We ran PBE+D3(BJ) on a free-standing 2D crystal of Cr1 Ge1 Te3 [R-3, rhombohedral] (2 layers thick) and found that its cleavage energy is 0.45 J/m².

When a free-standing 2D crystal of Sb2 Se3 [Pnma, orthorhombic] (1-layer-thick film) is calculated with rev-vdW-DF2, the cleavage energy is 0.44 J/m².

When a free-standing 2D crystal of Ge1 Sb4 Sn1 Te8 [Cm, monoclinic] (1-layer-thick film) is calculated with PET-OMat-S+D3(BJ) (machine-learned potential), the cleavage energy is 0.48 J/m².

When a free-standing 2D crystal of Janus PtSSe [P3m1, trigonal] (3 layers thick) is calculated with PBE+D3(BJ), the cleavage energy is 0.76 J/m².